Simulation summary

Q: What does PBEsol give for Al3Mn (Fmmm, no. 69)?
A: The polycrystalline P-wave velocity is 7.584 km s⁻¹, the polycrystalline transverse sound velocity is 4.466 km s⁻¹ and the θ_D from the mean sound velocity is 614.9 K.

Task: estimate the PET-MAD-S 1.6 (machine-learned potential) result for Zr incorporated on the Sn sublattice (ZrSn) in ordered Sn0.25Ge0.75O2 (P2/m, no. 10) (1 in every 4 substituted).
Answer: energy of substitution -5.1 eV

Q: What does HSE06 give for H incorporated on the O sublattice (HO) in nickel orthosilicate (Fd-3m, no. 227) (3.12% H doping)?
A: The lattice parameter a is 8.060 angstrom, the average distance from the impurity site to its closest neighbour is 1.474 angstrom and the ΔV/V (per-atom volumes) is 0.446 %.

Q: What does HSE06 give for Cs2F4InK (Cm, no. 8)?
A: The enthalpy of mixing ΔH_mix from the R3m end members Cs3InF4 and K3InF4 is 21.20 meV/atom.

Task: estimate the PBEsol result for Ag7Au3 (P-1, no. 2).
Answer: electronic density of states near the Fermi level (within about 0.4 eV) 0.241 states/eV per atom

Q: What does PBEsol give for Pb incorporated on the Al sublattice (PbAl) in ordered Ga0.75Al0.25P (I212121, no. 24) (1 in every 4 substituted)?
A: The computed largest gap near E_F is 0.603 eV and the computed energy gap between occupied and unoccupied states is 0.000 eV.

Task: estimate the r2SCAN+SOC result for the (101) surface of Nb2Rh (I4/mcm) (10.0 Å film) (remark: doubtful: it includes the strain energy of another functional's geometry).
Answer: surface formation energy 2.5 J m⁻²

Task: estimate the PET-OMAD-S (machine-learned potential) result for Sr incorporated on the Ca sublattice (SrCa) in Ca6NSSn2 (Fm-3m, no. 225) (1 in every 18 substituted).
Answer: energy of substitution 0.3 eV

Task: estimate the PBEsol result for a (11-20)-oriented film of FrLuSe2 (thickness: approx. 8 Å, indexing: ordered cell, substitution: Rb for outermost Fr).
Answer: IP 4.4 eV

Task: estimate the LDA result for the (101) surface of Rb2TeCl6 (I4/m) (5.9 Å film) (remark: doubtful: it includes the strain energy of another functional's geometry).
Answer: surface formation energy 0.2 J m⁻²

Q: What does AM05 give for Ca incorporated on the Na sublattice (CaNa) in AcNaPb2S4 (I4/mmm, no. 139) (1 in every 4 substituted)?
A: The computed largest gap near E_F is 0.960 eV and the computed energy gap between occupied and unoccupied states is 0.000 eV.

Q: What does HSE06 give for neutral Rh on the Zr site (RhZr) in AsRhZr (P31m, no. 157) (27-atom supercell)?
A: The electronic density of states near the Fermi level (within about 0.4 eV) is 0.383 states/eV per atom.

Task: estimate the HSE06 result for a neutral vacancy on the Pt sublattice (VPt) (next to 4 Ag and 8 Pt) in AgHfPt6 (P4/mmm, no. 123) (32-atom host supercell, chemical potentials taken from the elemental phases) (remark: doubtful: it includes the strain energy of another functional's geometry).
Answer: ΔE_f 1.6 eV

Q: What does HSE06 give for the (11-20) face of Cd2Th (P6/mmm, no. 191) (5.0 Å slab)?
A: The computed bandgap is 0.0 eV.

Q: What does HISS give for a neutral vacancy on the Pd sublattice (VPd) (4-fold site) in AuCa2Ga4Pd3 (P-4m2, no. 115) (30-atom supercell)?
A: The electronic density of states near the Fermi level (within about 0.4 eV) is 0.388 states/eV per atom.

Q: What does r2SCAN+SOC give for the (010) surface of Zr2S3 (C2/m) (10.7 Å film)?
A: The electronic density of states near the Fermi level (within about 0.2 eV) is 0.462 states/eV per atom.

Task: estimate the HSE06 result for the (10-10) face of AlCNbZr (P-3m1, no. 164) (8.3 Å slab).
Answer: computed bandgap 0.0 eV

Task: estimate the mBEEF result for a neutral vacancy on the Zn sublattice (VZn) (site 3 of 5) in ordered Mg0.25Hg0.125Zn0.625S (P3m1, no. 156) (64-atom host supercell, chemical potentials taken from the elemental phases) (remark: doubtful: it includes the strain energy of another functional's geometry).
Answer: ΔE_f 4.4 eV

Task: estimate the MACE-MPA-0 (machine-learned potential) result for CO3Ti4 (Pm-3m, no. 221).
Answer: θ_D from the mean sound velocity 703.9 K

Task: estimate the PBEsol result for Ga incorporated on the Al sublattice (GaAl) (site 3 of 4) in Al8CaY3 (R3m, no. 160) (1 in every 32 substituted).
Answer: electronic density of states near the Fermi level (within about 0.4 eV) 0.540 states/eV per atom

Q: What does HSE06 give for the (11-20) face of CGaHf2 (R-3m, no. 166) (9.8 Å slab)?
A: The computed bandgap is 0.0 eV.

Task: estimate the HSE06 result for Zr incorporated on the Ca sublattice (ZrCa) (next to 12 Au and 2 Ca) in Au3BiCa2 (P6/mmm, no. 191) (1 in every 12 substituted) (remark: doubtful).
Answer: electronic density of states near the Fermi level (within about 0.4 eV) 0.280 states/eV per atom

Q: What does DD-PBE0 give for K3VO8 (I-42m)?
A: The computed energy gap between occupied and unoccupied states is 5.078 eV.

Task: estimate the r²SCAN result for the (110) face of ordered Cd0.5Hg0.5S (I-42d, no. 122) (6.2 Å slab) (remark: doubtful: this method may have relaxed the cell to another structure than the given one).
Answer: electron affinity χ 4.2 eV